Calculations on YAsO$_{4}$ (P2$_{1}$/c, monoclinic) with PBEsol yield a hole effective mass (harmonic mean over directions) of 1.317 m_e, a Hill-averaged shear modulus G$_{H}$ of 95.36 GPa, an E$_{VRH}$ of 241.4 GPa, a Poisson's ratio (Voigt–Reuss–Hill average) of 0.266 and a v$_{L}$ (polycrystal) of 7.220 km/s.
Calculations on Na3TaS4 (I-42m) with r²SCAN (remark: doubtful) yield a hole effective mass (harmonic mean over directions) of 2.239 m_e.
Calculations on C3H12AlN (R3m) with PBEsol (remark: doubtful) yield a hole effective mass (harmonic mean over directions) of 3.136 m_e.
Calculations on lead iron hydride (Pb$_{2}$FeH$_{6}$) (Fm$\bar{3}$m, cubic) with SCAN yield a hole effective mass (harmonic mean over directions) of 0.831 m_e and a median energy of optical excitations of 4.987 eV.
With r²SCAN+rVV10, we obtain for monoclinic CBr4 (C2/c) (at 4 GPa) a hole effective mass (harmonic mean over directions) of 3.258 m_e.
With SCAN+rVV10, we obtain for TiSnPtS6 (P-31c) a hole effective mass (harmonic mean over directions) of 1.031 m_e.
Calculations on C$_{6}$Cl$_{2}$N$_{2}$S$_{4}$ (P2$_{1}$/c, monoclinic) (at 2 GPa) with r²SCAN+D4 yield a hole effective mass (harmonic mean over directions) of 2.214 m_e.
With r²SCAN, we obtain for Pb5ZnSe3Te3 (P3m1) a hole effective mass (harmonic mean over directions) of 1.269 m_e.